{"compound": "alpha-quartz germanium dioxide", "space_group": "P3₁21", "system": "interstitial K", "method": "r2SCAN", "remark": "this charge state isn't settled", "shortest K–O bond length, q = 0 [Å]": 2.40}
{"compound": "hafnon (hafnium silicate)", "system": "K incorporated on the Hf sublattice", "method": "HSE06", "remark": "this charge state isn't settled", "shortest K–O bond length, q = -3 [Å]": 2.31, "K displacement from the ideal lattice site, charge state -3 [Å]": 0.00}
{"compound": "rhombohedral PZT 50/50", "space_group": "R3m", "system": "K incorporated on the Ti sublattice", "method": "HSE06", "remark": "this charge state isn't settled", "shortest K–O bond length, q = +1 [Å]": 2.47, "K displacement from the ideal lattice site, charge state +1 [Å]": 0.72, "shortest K–O bond length, q = -1 [Å]": 2.43, "K displacement from the ideal lattice site, charge state -1 [Å]": 0.76, "shortest K–O bond length, q = -3 [Å]": 2.25, "K displacement from the ideal lattice site, charge state -3 [Å]": 0.23}